## Al6ScMg (P4/mmm), +1% biaxial strain in the (001) plane
rev-vdW-DF2 results
remark: doubtful
energy difference ΔE with respect to the unstrained lattice: 1.843 meV/atom

## PtNi3Ta8 (I4122)
DFT (r2SCAN) results
electronic density of states near the Fermi level (within about 0.4 eV): 0.795 states/eV per atom
E − E(P422 ordering): 2.447 meV/atom

## Pb3CdS2SeTe (I4mm)
PET-MAD-S 1.6 (machine-learned potential) results
remark: without LO-TO splitting
highest Γ-point phonon frequency: 243 cm-1

## MnFe2Ga (P4/mmm)
DFT (r2SCAN) results
magnetic moment: 2.04 μB/atom

## Cs2KTbCl6 (Fm-3m)
DFT-PBEsol results
length of lattice vector a: 11.11 Å
density: 3.277 g/cc
mean nearest-neighbour (NN) spacing: 2.910 Å
experimental value: a = 11.16 Å (elpasolite (cubic K2NaAlF6 type), powder X-ray diffraction)

## Mo3GeSi5 (I4mm), -1% biaxial strain in the (110) plane
PBEsol+DMFT results
largest lasting magnetic moment of any d shell in the paramagnetic regime: 0.000 μ_B
maximum equal-time d-shell moment: 1.678 μ_B
quasiparticle mass enhancement 1/Z: 1.055

## C10H4Br4N2 (Cc), at 6 GPa
DFT (LDA) results
remark: doubtful
hole eff. mass (directional harmonic avg.): 4.205 mₑ

## AlFeMn2V2 (Cmcm)
PET-OMat-S (machine-learned potential) results
bulk elastic modulus: 164 GPa

## C4H12Cl6O4Ta2 (P-1)
r²SCAN+D3(BJ) results
average volume per atom: 13.3 Å³/atom

## LaTaN2O (Fmmm)
hybrid DFT (HSE06) results
length of lattice vector a: 7.887 Å
b lattice parameter: 8.003 Å
cell parameter along the c axis: 8.243 Å
density: 9.292 g/cc
mean nearest-neighbour (NN) spacing: 2.140 Å
d_min(O–first shell): 2.032 Å

## Sc3GaAl3N7 (R3m)
MS0 results
computed energy band gap: 1.59 eV

## ZrV2MgO6 (R3), spins alternating (10-10) planes
HSE12 results
computed energy band gap: 3.66 eV